DFT results

Compound, Space group, Functional, Remark, Result, measured
H2MgO2, #8, vdW-DF-cx, -, density ρ 2.47 g/cm^3, "H2MgO2 (brucite, P-3m1): density 2.4 g/cm³ (synthetic)"
Cs2Li2O4Sn, #2, r2SCAN, -, density ρ 4.72 g/cm^3; energy above the convex hull of competing phases 16 meV/atom; E_coh 3.95 eV atom⁻¹, -
Cu2F10Mn3, #2, r²SCAN+U, the magnetic order is undecided, total magnetic moment per atom 0.00 μB/atom, -
AlCrF5, #12, r²SCAN+U+rVV10, the magnetic order is undecided, total magnetic moment per atom 0.57 μB/atom, -
Cl6Cs2MnNi, #123, r²SCAN+U+rVV10, -, total magnetic moment per atom 0.00 μB/atom, -
O2Zr, #15, PBE, -, shear elastic modulus 67 GPa; tensile modulus 178 GPa, "O2Zr (monoclinic, P21/c): shear modulus 97 GPa (polycrystal, extrapolated to zero porosity); O2Zr (phase not stated): Young's modulus 190 GPa (298 K)"
Ni2MnSe3, P-6m2, r²SCAN+rVV10, -, highest magnetic moment on any atom 4.23 μB; net magnetization 0.00 T; magnetic energy difference ΔE = E_other − E_FM (lowest-energy other order) -67 meV per magnetic atom, -
Fe6ZnInH2, P4/mmm, r2SCAN, -, total magnetic moment per atom 1.48 μB/atom, -
Mo2ZnN, P63/mmc, r2SCAN, -, volume 12.6 Å³ per atom, -
NOP, #5, PBE, -, total magnetic moment per atom 0.00 μB/atom, -
BaF6Sn, #225, PBE, -, total magnetic moment per atom 0.00 μB/atom, -
O12Re2Y5, #12, r2SCAN, -, volume 13.1 Å³ per atom, -
AsSTaZr, #156, PBE, -, density ρ 8.89 g/cm^3; energy above the convex hull of competing phases 64 meV/atom; E_coh 6.13 eV atom⁻¹; DOS at the Fermi level 0.11 per eV per atom, -
CaFNa3O8S2, #23, PBEsol, -, ΔE_f -2.12 eV atom⁻¹, -
CMgN2, #131, PBE, -, ΔE_f -0.52 eV atom⁻¹, "CMgN2 (R-3m): formation enthalpy -252.3 kJ/mol, or -0.6537 eV/atom"
CuPdS4, #10, r²SCAN+rVV10, -, volume 16.9 Å³ per atom, -